Crystal; Space group; Case; Functional; Remark; Result
ruthenium; P6_3/mmc, no. 194; random substitution of ruthenium by arsenic, defect-to-lattice-site ratio 12.0:100, frozen ions, orientationally averaged; LDA + Kubo-Greenwood on PBEsol geometries; -; "residual electrical resistivity 80.2 μΩ·cm; residual electrical resistivity normalized by defect concentration 6.7 μΩ cm per % of sites"
ferroelectric orthorhombic hafnium oxide; -; pair made of substitutional F on the O site and substitutional F on the O site, charge -1, spin 1/2, on the O site with 3 Hf at a mean 2.10 Å and the O site with 4 Hf at a mean 2.18 Å, about C1 symmetry, nucleus: Hf with 7 O at 2.03 to 2.27 Å, 5.87 Å from the atom with the most spin; PBEsol on HSE06 geometries; "this charge is never the stable one; the electron may be partly the host's own"; integrated spin magnetization in the atom's Voronoi volume 0.004 electrons
aqueous reaction of HF2⁻ with [Al(OH)3-OSi(OH)3]⁻ (a cluster representing a silicate of Al) that breaks the Al–O bond; -; 3 additional explicit water molecules, 1 M etchant, alternative to the lowest pathway found, incoming group binds to the metal first; LC-ωPBE-D3(BJ)/SMD//B3LYP-D4; "this method missed its lab check; continuum solvation is poor at so high a charge; the metal has fewer neighbors than in many solids, so may react far more easily than its film; the metal may hold too few waters; ωB97M-V's barriers on metals are below measured ones; forms with a further bridge, which can be much lower, were left out"; largest free energy barrier at 25 °C measured from the reactants or any preceding minimum 48.6 kJ mol⁻¹
F at an interstitial site in amorphous In-Zn oxide (In:Zn = 1:1 at. ratio); -; mean over 5 sites with 1 In + 2 Zn around the defect's anion, Fermi level at the conduction band minimum, against ½F2; DFT-HSE06; "a learned potential made the glass; not checked against measurements"; E_f (q = -1) -2.85 eV
bare Co(0001); -; "C atom (bonded to O and Co, and to 3 Co of the surface; one of 2 alike) of intact adsorbed CoCp(CO)2, coverage 1.19 per nm²"; PBEsol ΔSCF on r²SCAN+rVV10 geometries; not checked against measurements; C 1s CLS (ref. C bonded to O and Co in gaseous Co(C5H5)(CO)2, work function of the adsorbate-free surface added) -2.18 eV
titanium silicon carbide; P6_3/mmc, no. 194; substitutional Bi on the C site; optB86b-vdW on r²SCAN geometries; not checked against measurements; heat of solution of bismuth (references: bulk Bi, diamond-phase carbon) 8.27 eV
a single Ta adatom on Al(111) under 3% of biaxial compression; -; -; r²SCAN+rVV10; "not checked against measurements; the adatom is metastable, as it's lower once it enters or rearranges the surface"; activation energy for adatom hopping along the easiest direction 0.641 eV
product-side complex in the gas-phase protolytic ligand exchange GaF3 + HBr → GaBrF2 + HF; -; spin-zero state; PW6B95-D3(BJ)//ωB97X-D3(BJ); not checked against measurements; ΔH(298 K) relative to separated reactants -92.8 kJ mol⁻¹
*Al(C2H5)2 + *NiCl2 → *Al(C2H5)2Cl + *NiCl on Al-terminated Ni2Al3(10-11); -; -; harmonic transition-state theory on r²SCAN+rVV10//rev-vdW-DF2; "the same calculation in rev-vdW-DF2 missed its lab check on barriers; the saddle is only one stage's, and another may be higher; DFT didn't follow the whole path"; "log10 of the site-normalized forward rate constant in s⁻¹ at unit coverages, 200 °C 4.7; log10 of the site-normalized forward rate constant in s⁻¹ at unit coverages, 300 °C 6.2; log10 of the site-normalized forward rate constant in s⁻¹ at unit coverages, 400 °C 7.3; lg(k_rev/s⁻¹) at 300 °C, site-normalised, unit coverages 7.3"
alpha-cristobalite SiO2 (101) surface carrying 4.9 × 10¹⁴ single silanols/cm²; -; "band of the Al-O stretch of O bonded to Al and Hf (mixed with the Hf-O stretch of OH bonded to Hf; one mode per cell) at the reacting site after the step Hf-O-H* + AlMe3 → Hf-O-AlMe2* + CH4 (earlier: HfCl4 binds at O-H and loses Cl as HCl, then H2O replaces the grafted group's Cl with OH, releasing HCl (three times)), lateral cell size 1.6 nm²"; DFT-PBEsol; the product may have lower forms; mean bond distance of the stretching bonds 1.810 Å
amorphous Ga-Zn-O with Ga:Zn = 1:2; -; O atom (bonded to 1 Ga and 2 Zn at 1.83 to 1.99 Å), melt-quench model no. 7, without defects; r²SCAN with semicore states; "such values missed their lab check; a learned potential made the glass"; ¹⁷O quadrupole coupling constant (C_Q) 3.84 MHz
reaction Cu(CH3)* → Cu* + CH3* on Al/Cu-terminated θ-CuAl2(101); -; -; rev-vdW-DF2; this method missed its lab check; activation barrier relative to the adsorbed reactant 0.03 eV
splitting of Si(CH3)(OH)2–OSiH3 (a cluster mimicking low-k organosilica) at the Si–O bond by HF under aqueous conditions; -; with 4 extra explicit water molecules and 1 M etchant, via an associative route; ωB97M-V/SMD//B3LYP-D4; this method missed its lab check; electronic energy of the product complex relative to the isolated reactants -57.5 kJ mol⁻¹
single titanium adatom at an A-type step, with its square microfacet, on Os(0001); -; -; r²SCAN+rVV10; -; step-foot site energy referenced to the terrace -1.276 eV
initially bare Ir(100), after adsorbing 10.2 F per nm²; -; removal of one surface atom as Ir(g), 1.18 nm² cell; rev-vdW-DF2//r²SCAN+rVV10; "not checked against measurements; an upper bound"; minimum removal energy over the sites sampled, any ligands coming from the surface 7.64 eV
prereaction complex for gas-phase formation of MoO(OOH)F3 and HF from MoOF4 and H2O2 by protonolysis; -; spin-zero state; ωB97X-D3(BJ); -; "H–F separation for the bond created by the reaction 1.97 Å; hydrogen-fluorine bond order from Mayer analysis for the bond that the reaction forms 0.03"
Y/Ti co-doped HfO2 (12.5/6.25 cat.%, antipolar o-phase, Pbca) with 3.12% of its O sites vacant for charge balance; -; zero external stress, random alloy modelled by one Hf26Y4Ti2O62 SQS; DFT-r2SCAN; not checked against measurements; calculated band gap (counting any defect levels) 3.10 eV
unmodified silver (111); -; ordered monolayer of the phosphonic acid C4H11O3P (R-PO(OH)2 → RPO3* + H2, R = butyl), 1-molecule cell, 4.63 molecules/nm²; BEEF-vdW on rev-vdW-DF2 geometries; "this kind of calculation missed its lab check; such changes were mostly too negative"; work function difference (coated minus uncoated) 0.74 eV
amorphous In-Ga-Zn-O (In:Ga:Zn = 5:1:3); -; "Zn atom (neighbours O at 1.93, 1.94 and 1.96 Å; H at 1.70 Å; nearest metal In at 2.96 Å; 1.7 Å from the defect) at interstitial H (charge -1; as H on metal; nearest metals Zn at 1.7 Å, In at 1.9 Å, Zn at 2.5 Å, Ga at 2.9 Å and In at 3.2 Å)"; LAK on r²SCAN geometries; "such values missed their lab check; a learned potential made the glass; usually not the lowest form at this charge"; "nuclear quadrupole coupling constant C_Q of ⁶⁷Zn 19.2 MHz; quadrupolar asymmetry 0.33"
outward diffusion of F at the N-terminated ε-TaN(10-11) surface; -; 1.2 F atoms/nm², from its most stable site up to 2.15 Å deep to that on the surface; RPBE on rescaled rev-vdW-DF2 geometries; "not checked against measurements; metastable, as a structure with a displaced host atom lies lower; the saddle leads to a state with a displaced host atom; not the effective barrier, as the route passes a lower minimum that would trap the atom"; energy of the saddle point relative to the starting site, without zero-point energy 0.60 eV
a Si dangling bond (backed by two N and one O) with P in place of the Si near the interface of Si2N2O on Si(001); -; 3.5 Å into the amorphous Si2N2O from interface 1; DFT-HSE06; "one site in one model; shallow levels aren't counted"; charge state stable for all Fermi levels in the Si band gap 0.00 e
beta-gallium oxide; -; pair made of substitutional Zr on the Ga site and an O interstitial, energetically preferred configuration in each charge state; DFT-HSE06; not checked against measurements; "ε(1+/1-) − Ev 2.43 eV; pressure coefficient of the (+1/-1) charge transition level with respect to the valence band edge 11 meV/GPa; d[EC − ε(+1/-1)]/dP 35 meV/GPa"
gaseous IrH(acac)(PH2)(CO); -; acac: acetylacetonate; ωB97X-D3(BJ); -; electric dipole moment 4.27 D
SiCl4 adsorbed on Ni/Si-terminated NiSi(111) precovered with 1.9 acac per nm²; -; 1.54 nm² cell, acac: acetylacetonate; RPBE//rev-vdW-DF2; the same calculation in rev-vdW-DF2 missed its lab check on clean surfaces; binding energy to the surface (negative if bound) 0.28 eV